Simulation summary

According to r2SCAN, a lithium substitutional on gallium in GaAl₇N₈ (space group Cm, no. 8) (alloy with ordered site occupancies) (remark: this charge state isn't settled) has a distance from the Li atom to its nearest neighbour, N (charge +4) of 1.85 Å and a displacement of the Li atom from the lattice site (charge +4) of 1.13 Å.